{"formula": "KNa2As", "sg": "Fm-3m", "case": "at the lattice parameters of KNa2Sb", "xc": "DFT (r2SCAN)", "average nearest-neighbor distance [Å]": 3.338, "average of the 8 shortest interatomic distances from the As site [Å]": 3.338}
{"formula": "Ba4AsI5", "sg": "C2/m", "case": "at the lattice parameters of Pb4AsI5", "xc": "hybrid DFT (HSE06)", "average nearest-neighbor distance [Å]": 3.245, "average of the 6 shortest interatomic distances from the Ba site [Å]": 3.312}
{"formula": "Hg6S2Te3Se", "sg": "Cm", "xc": "DFT (PBEsol)", "remark": "doubtful", "average nearest-neighbor distance [Å]": 2.642, "unit-cell parameter a [Å]": 22.93, "c lattice constant [Å]": 7.621}
{"formula": "Si4C3Ge", "sg": "Pmm2", "case": "(001) plane strained biaxially by +2%, remaining dimensions unchanged", "xc": "DFT (r2SCAN)", "average nearest-neighbor distance [Å]": 1.985, "minimum first-shell coordination distance d_min of Ge [Å]": 2.328}